Ge₂Te₂Se (Fdd2), (110) facet | r²SCAN+rVV10 | semi-local DFT ionization potential (IP) 5.52 eV | semi-local DFT electron affinity (EA) 3.95 eV
LaSnO (lanthanum tin oxide) (P4/nmm) | PBEsol | B0 68 GPa